DFT results

Ge7S3Se4 (space group Cm), neutral Se vacancy (site 3 of 4), 42-atom cell, from the pure elements by DFT-LDA (remark: doubtful: it includes the strain energy of another functional's geometry) → defect formation energy 2.71 eV
tetragonal SrScSb (space group P4/nmm, no. 129), substitutional hafnium impurity at the scandium site (Hf_Sc), sublattice concentration 1/8 by DFT (r2SCAN) → substitution energy E_sub 0.80 eV
PdHg (space group P213), (001) surface, 7.8 Å film by v2-sregTM → work function 4.54 eV
monoclinic Co2Pd3Ni (space group Cm, no. 8), substitutional copper impurity at the nickel site (Cu_Ni), sublattice concentration 1/6 by hybrid DFT (HSE06) → DOS within ~0.4 eV of EF 0.328 states/eV per atom, spin polarisation near the Fermi level -27.00 %
Zr2WVC4 (space group R3m) by PET-OMAD-S (machine-learned potential) → elastic constant C44 201.9 GPa, isotropic Poisson ratio (VRH) 0.236, vL (polycrystal) 7.537 km s⁻¹, vt (polycrystal) 4.431 km s⁻¹, Debye temperature ΘD from the average sound velocity 658.0 K
monoclinic Ba2ZnAsSb (space group P2_1/m, no. 11), neutral barium-site vacancy (V_Ba) (3-fold site), 30-atom supercell, referenced to the pure elements by DFT (r2SCAN) → defect formation energy 4.94 eV
monoclinic Y4Co3NiSn2 (space group Cm, no. 8) by hybrid DFT (HSE06) → DOS within ~0.4 eV of EF 0.387 states/eV per atom, spin polarisation near the Fermi level 1.22 %, highest spin moment of any atom 1.752 Bohr magnetons
tetragonal ordered Mg0.4Cd0.4Zn0.2Te (space group I-4m2, no. 119), neutral zinc-site vacancy (V_Zn), calculated in a cell of 50 atoms by vdW-DF-C09 (remark: doubtful) → net spin magnetic moment per cell 0.234 Bohr magnetons, highest spin moment of any atom 0.045 Bohr magnetons
Sr8AuP5 (space group I-4), neutral Sr vacancy (site 1 of 2), 28-atom cell by DFT (PBEsol) (remark: doubtful: the moment doesn't fit the electron count, so bands are partly filled on this k-mesh) → net spin magnetic moment per cell 1.196 Bohr magnetons, highest spin moment of any atom 0.197 Bohr magnetons
orthorhombic ZrPt7Ge2 (space group Fmmm, no. 69) by vdW-DF2 → DOS within ~0.4 eV of EF 0.282 states/eV per atom
orthorhombic V4Ni2P3 (space group Amm2, no. 38), (010) surface plane, film thickness 5.2 Å by DFT (PBEsol) → γ_surf 2.43 J/m²
MnP-type IrSi, (110) surface plane, film thickness 8.4 Å by r2SCAN+D3(BJ) → DOS within ~0.2 eV of EF 0.438 states/eV per atom